InScO3 (space group P3m1) | DFT-HSE06 | calculated band gap 3.63 eV